Computed values

MgLu3O [Pmmm, #47]
functional: SevenNet-l3i5 (machine-learned potential)
remark: doubtful: it relaxed to a cell whose proportions differ from the given one's by over 8%
ΔH_f: -1.23 eV atom⁻¹

Rb2InBi [Cmcm]
functional: HSE06
ΔH_f: -0.19 eV atom⁻¹

YZr3 [P4/mmm]
functional: r²SCAN
ΔH_f: 0.10 eV atom⁻¹

W2VC2Si [Cm, #8]
functional: LDA
remark: doubtful: it includes the strain energy of another functional's geometry
ΔH_f: 0.05 eV atom⁻¹

Sr9Te2Se [C2/m, #12]
functional: r2SCAN+SOC
remark: doubtful: it includes the strain energy of another functional's geometry
ΔH_f: -0.96 eV atom⁻¹

Mg6CdZnTe8 [P4/mmm, #123]
functional: HSE06
ΔH_f: -0.80 eV atom⁻¹

Zr4AsP3Te2Se2 [P1, #1]
functional: MACE-MPA-0 (machine-learned potential)
ΔH_f: -0.96 eV atom⁻¹

SrMgAgAl2 [Imm2, #44]
functional: r²SCAN
ΔH_f: -0.25 eV atom⁻¹

MgPbCdSnTe4 [P2/m, #10]
functional: BEEF-vdW
ΔH_f: -0.43 eV atom⁻¹

Na3Sc2AlSb3H3 [R3]
functional: r2SCAN+SOC
ΔH_f: -0.45 eV atom⁻¹

Sc2LaSi6 [P6/mmm, #191]
functional: OFR2
ΔH_f: -0.43 eV atom⁻¹

Rb2V2BrCl5 [Amm2]
functional: MACE-MPA-0 (machine-learned potential)
remark: not the ground state
ΔH_f: -1.58 eV atom⁻¹

CaAu2In [Fm-3m, #225]
functional: r²SCAN
ΔH_f: -0.64 eV atom⁻¹

zinc metasilicate [Pm-3m, #221]
functional: SCAN
ΔH_f: -1.99 eV atom⁻¹
expt.: ZnSiO3 (phase not stated): formation enthalpy -1260 kJ/mol, or -2.612 eV/atom (298 K)

PtIr2Cu3 [P-6m2, #187]
functional: RPA@r2SCAN
ΔH_f: 0.03 eV atom⁻¹

Al4P2AsSb [Pmm2, #25]
functional: PET-MAD-S 1.6+D3(BJ) (machine-learned potential)
ΔH_f: -0.51 eV atom⁻¹

SrLiAs [P-6m2, #187]
functional: HSE06
ΔH_f: -1.07 eV atom⁻¹

Sr2Zn3CdGe2Si2 [C2]
functional: r²SCAN
ΔH_f: -0.35 eV atom⁻¹

BaEu4Sc [P4/mmm, #123]
functional: PET-OMat-S (machine-learned potential)
ΔH_f: 0.08 eV atom⁻¹

ZrNbGe2Sb2 [P4mm, #99]
functional: PBEsol
ΔH_f: -0.55 eV atom⁻¹

RhPtCu2Te8 [C2/m, #12]
functional: vdW-DF2
ΔH_f: -0.16 eV atom⁻¹

CaScS2 [R-3m, #166]
functional: HSE06
remark: doubtful: it includes the strain energy of another functional's geometry
ΔH_f: -2.13 eV atom⁻¹

Ta2NbWRu2 [Cmmm, #65]
functional: MACE-MPA-0 (machine-learned potential)
ΔH_f: -0.28 eV atom⁻¹

WRh2Cu [I4/mmm, #139]
functional: r2SCAN+SOC
ΔH_f: -0.16 eV atom⁻¹

Ni3Ag3O4 [R-3m, #166]
functional: PBEsol
remark: doubtful
ΔH_f: -0.14 eV atom⁻¹

La2TeH4 [R-3m, #166]
functional: mBEEF
ΔH_f: -0.95 eV atom⁻¹

In3Al2P4Bi [R3m, #160]
functional: PET-MAD-S 1.6 (machine-learned potential)
ΔH_f: -0.32 eV atom⁻¹

AcCuTeO6 [P312, #149]
functional: r²SCAN
ΔH_f: -1.82 eV atom⁻¹

PbCd5Se6 [R3, #146]
functional: LDA
ΔH_f: -0.46 eV atom⁻¹

In3Ga4As7 [R3m]
functional: LDA
remark: doubtful: it includes the strain energy of another functional's geometry
ΔH_f: -0.23 eV atom⁻¹

IrGa2 [P-62m, #189]
functional: rev-vdW-DF2
ΔH_f: -0.34 eV atom⁻¹

AlWCN [P3m1, #156]
functional: MS2
remark: doubtful: it includes the strain energy of another functional's geometry
ΔH_f: -0.21 eV atom⁻¹